Simulation summary

When LaInTeO<sub>6</sub> [P312] is calculated with r²SCAN, the bulk modulus is 134 GPa.

We ran r²SCAN on VCuZn [Cmme] and found that its mean Bader charge (V) is 0.35 e, its mean Bader charge (Cu) is -0.39 e and its mean Bader charge (Zn) is 0.04 e.

When SrRu<sub>2</sub>O<sub>6</sub> [P-31m] is calculated with r²SCAN, the electron effective mass is 5.70 m_e.

We ran r²SCAN on RbTeF<sub>5</sub> [Pnma] and found that its energy above hull is 0.0 meV/atom, its cohesive energy is 3.64 eV/atom, its density is 4.12 g/cm³ and its formation energy with spin-orbit coupling is -2.566 eV/atom.